Simulation summary

DFT-PBEsol run on ScGaZnO₄ in R3m, lattice fixed to that of InGaZnO₄ (remark: doubtful) finished: hole mass (harmonic mean over directions) = 1.254 m_e
DFT-r2SCAN run on ZrSn₃Se₈ in P3̄m1, +1.5% biaxial strain in (0001), no Poisson relaxation finished: hole mass (harmonic mean over directions) = 0.533 m_e
WC run on ordered CdSe₀.₂₅Te₀.₇₅ in Pmm2, -1.5% equibiaxial strain in (100) finished: hole mass (harmonic mean over directions) = 0.140 m_e
DFT-PBEsol run on Ba₂SrSn₃O₉ in Cmmm (remark: doubtful) finished: hole mass (harmonic mean over directions) = 0.979 m_e